First-principles data

* W (110), bare, MoF6 adsorbed, slab cell with a surface area of 1.13 nm²: rev-vdW-DF2//r2SCAN+rVV10 (remark: this method missed its lab check on desorption) molecular adsorption energy (negative if bound) -2.59 eV
* bare Mo(110), tricarbonyl(trimethylenemethane)ruthenium adsorbed on a full inhibitor layer of butanethiol (bound by BuSH → C4H9S* + ½ H2; 5.9 per nm²), less one molecule per cell,, 1.54 nm² cell: r2SCAN+rVV10 (remark: not checked against measurements) molecular adsorption energy (negative if bound) -0.34 eV
* a-Si3N4 slab terminated by NH2 (4.3 nm⁻²) and NH (4.3 nm⁻²), H2O adsorbed on a full inhibitor layer of hexafluoroacetylacetone (enol) (bound by Hhfac + NH2* → C5HO2F6* + NH3; 1.7 per nm²), slab cell with a surface area of 1.16 nm²: optB88-vdW//r2SCAN+rVV10 (remark: r2SCAN+rVV10 missed its lab check on layers' densities and losses; one patch of a glass that a learned potential made; the slab has a lower form) molecular adsorption energy (negative if bound) -0.34 eV
* bare Si0.5Ge0.5(100), with buckled dimers (p(2×2)), BCl3 adsorbed, 1.22 nm² cell: optB88-vdW//r2SCAN+rVV10 (remark: not checked against measurements; one random arrangement of the alloy) molecular adsorption energy (negative if bound) -0.50 eV